DFT results

compound & space group & system & observed & functional & remark & result \\
\hline
Na$_{3}$HF$_{2}$ & C2/m & uniaxial strain ∥ [100]: +1.6%, transverse dimensions constant & - & rev-vdW-DF2 & - & CBM effective mass 1.02 m_e \\
Ge$_{3}$Si$_{7}$ & R3m & - & - & PET-MAD-S 1.6 (machine-learned potential) & - & atomic volume 20.9 Å^3/atom \\
AuNi & P4/mmm & - & - & WC & doubtful & average electron speed at the Fermi level 2.660 10⁵ m/s \\
Ba$_{2}$HfTe$_{4}$ & I4/mmm & under biaxial strain of +2.4% in the (001) plane & - & DFT (PBEsol) & - & energy difference ΔE with respect to the unstrained lattice 10.72 meV per atom; ⟨σ$_{∥}$⟩ (tension positive) 1.864 GPa \\
Zn$_{3}$SSe$_{2}$ & I$\bar{4}$m2 & - & - & DFT (PBEsol) & - & bulk modulus K 69 GPa \\
In2GaSbAs2 & Cm & - & - & rSCAN & doubtful: it includes the strain energy of another functional's geometry & formation energy -0.32 eV/atom \\
zirconium silicon telluride (ZrSiTe) & P4/nmm & - & - & DFT-LDA & doubtful: it includes the strain energy of another functional's geometry & formation energy -0.86 eV/atom \\
InAl3N4 & P3m1 & - & - & HSE06 hybrid DFT & - & computed band gap 2.47 eV \\
HfNb$_{5}$N$_{6}$ & C2/m & -1.5% uniaxial strain parallel to [100] & - & DFT (PBE) & - & atomic volume 11.0 Å^3/atom \\
CsO3Cl & Pmn21 & +4.5% biaxial strain in the (100) plane & - & MS2 & doubtful & directional harmonic mean hole mass ⟨1/m$_{h}$*⟩⁻¹ 8.359 m_e \\
SrNi$_{2}$Nb$_{2}$O$_{9}$ & Aea2 & - & - & PBE+U & - & largest local magnetic moment (spin contribution) 2.010 μ_B \\
NiAuSn$_{8}$ & C222 & +1.5% uniaxial strain parallel to [001] & - & r2SCAN meta-GGA & - & density of states within about 0.2 eV of the Fermi energy 0.388 states/eV per atom \\
tungsten(IV) selenide (WSe$_{2}$) & - & two-dimensional (2D) nanosheet & - & HSE06@PBE & - & valence band maximum below the vacuum level 5.28 eV \\
EuMnCoAs$_{2}$ & I$\bar{4}$m2 & -1.2% uniaxial strain parallel to [110] & - & DFT (PBEsol) & - & largest local magnetic moment (spin contribution) 6.669 μ_B; energy difference ΔE with respect to the unstrained lattice 1.339 meV per atom; axial stress under uniaxial loading (tensile positive) -2.115 GPa \\
Al$_{4}$P$_{2}$AsSb & Pmm2 & under 2 GPa pressure & - & DFT (PBEsol) & - & cell length a 3.991 Å; b-axis lattice constant 7.993 Å; unit-cell parameter c 5.631 Å; volumetric mass density 3.388 g cm⁻³; average nearest-neighbor distance ⟨d$_{NN}$⟩ 2.414 Å; min. Sb–1NN distance 2.578 Å \\
Au$_{2}$AgInSn$_{4}$ & P2/m & - & - & PET-OMat-S (machine-learned potential) & - & bulk modulus K 49 GPa \\
SnO & Pmn21 & +2% uniaxial strain along [001], other dimensions held & unstrained SnO (P4/nmm): band gap = 0.7 eV & HSE06+D3(BJ) & - & computed band gap 2.03 eV \\
purple gold (Al$_{2}$Au) & - & - & - & PET-OMat-S (machine-learned potential) & - & bulk modulus K 79 GPa \\
TaWCo$_{6}$ & Fm$\bar{3}$m & - & - & DFT-LDA & - & formation energy -0.26 eV/atom \\
Sr2HfRuO6 & I4/m & - & - & r2SCAN meta-GGA & - & density of states within about 0.2 eV of the Fermi energy 0.267 states/eV per atom; spin polarization near E$_{F}$ -100 %; largest local magnetic moment (spin contribution) 1.447 μ_B \\
AuBiSe2 & P3m1 & - & - & SCAN & - & density of states within about 0.2 eV of the Fermi energy 0.245 states/eV per atom; average electron speed at the Fermi level 4.318 10⁵ m/s \\
Mg2CdHgTe4 & Cm & +2% biaxial strain in the (010) plane, other dimensions held & - & HSE06@PBE & - & computed band gap 1.43 eV \\
BiTaS$_{2}$Se$_{2}$ & Cm & -1.5% uniaxial strain parallel to [010] & - & PBE+D3(BJ) & - & density of states within about 0.2 eV of the Fermi energy 0.285 states/eV per atom; energy difference ΔE with respect to the unstrained lattice 1.557 meV per atom; axial stress under uniaxial loading (tensile positive) -1.191 GPa \\
BaMnSTe & Pmm2 & - & - & PET-OMat-S (machine-learned potential) & - & formation energy -1.07 eV/atom \\